Calculated properties

Calculations on Al4SbPAs2 (space group Pm) with PBE yield a direction-averaged hole mass m_h (harmonic mean) of 0.262 m_0, a polycrystalline shear modulus in the Voigt-Reuss-Hill approximation of 36.50 GPa, a VRH-averaged elastic modulus E of 92.08 GPa, a max. Γ phonon freq. (computed cell) of 387.1 cm^-1, an enthalpy of mixing ΔH_mix from the Pmc21 end members Al2PAs and Al2SbAs of 29.12 meV per atom and a VRH Poisson's ratio of 0.261.

With HSEsol, we obtain for SnGeSeTe (space group Pm) a calculated band-gap energy of 0.81 eV.

Calculations on the (11-20) HgZnS2 surface (space group P3m1) (3.9 Å thick layer) with PBEsol yield a surface energy σ of 0.23 J m⁻².

With LDA, we obtain for the (001) zirconium oxysulfide surface (space group P213) (5.7 Å thick layer) (remark: doubtful: it includes the strain energy of another functional's geometry) a surface energy σ of 1.36 J m⁻².

With PBEsol, we obtain for Zn4TeSe3 (space group P-43m) an electron band mass of 0.09 m_0.

Calculations on a C dopant on a N site (next to 1 Si) in zinc silicon nitride (space group R3m) (on 1 of 14 sublattice sites) with PBE yield a lattice constant a of 3.082 Å, a lattice parameter c of 15.80 Å, a mean nearest-neighbor distance d_NN of the dopant site of 1.740 Å and a lattice volume change on a per-atom basis of 0.470 %.

With PET-OMAD-S (machine-learned potential), we obtain for a neutral Zr-on-Ti antisite in ZrTiGe2Si2 (space group F222) (36-atom cell, μ_i = μ_i(pure element)) a formation enthalpy of -0.31 eV.

With PW91, we obtain for cubic barium tin oxide (space group Pm-3m) a K_0 of 138 GPa. Experimentally, it has a bulk modulus of 145.87 GPa (cubic, ceramic, 298 K, about 95% dense, derived from measured E and G).